DFT results

According to HLE17, a vanadium dopant on a molybdenum site in cubic Nb3Mo [Fm-3m] (on 1 of 8 sublattice sites) has a density of states within about 0.4 eV of the Fermi level of 1.206 states/eV per atom.
At the HISS level, the point defect V_La⁰ in tetragonal LaAu2Ge2 [P4/nmm] (periodic cell with 40 atoms) shows a density of states within about 0.4 eV of the Fermi level of 0.312 states/eV per atom.
At the TM level, the point defect V_Mg⁰ (12-fold site) in monoclinic CaMg8Al4 [C2/m] (periodic cell with 26 atoms) shows a density of states within about 0.4 eV of the Fermi level of 0.421 states/eV per atom.
According to LDA+SOC, the point defect Ni_Zn (site 3 of 3) in tetragonal MgLa2Zn4Si3 [P-4m2] (25% Ni-doped) has a density of states within about 0.4 eV of the Fermi level of 0.378 states/eV per atom.
At the HSE06 level, a neutral C interstitial in AgSn2 [I4/mmm] (27-atom cell) shows a density of states within about 0.4 eV of the Fermi level of 0.350 states/eV per atom.
According to r2SCAN+rVV10, Ni substituting for Ir in Nb3Ir [Pm-3n] (1 in 8) has a density of states within about 0.4 eV of the Fermi level of 0.734 states/eV per atom.
According to r2SCAN+SOC, cubic ordered Hf0.5Zr0.5V2 [F-43m] has a density of states within about 0.4 eV of the Fermi level of 1.990 states/eV per atom.
According to HSE06, As substituting for Al in Ti3AlC [C2/m] (1 in 7) has a density of states within about 0.4 eV of the Fermi level of 0.493 states/eV per atom.